{"compound": "a rearranged form of bare monoclinic HfO2(001), after adsorbing 11.4 HBr per nm²", "system": "1.05 nm² cell", "method": "r2SCAN+rVV10", "remark": "a rebuilt layer, which a real surface needn't reach", "mean length of the H-O bonds formed by added H with O coordination number 1 [Å]": 0.977}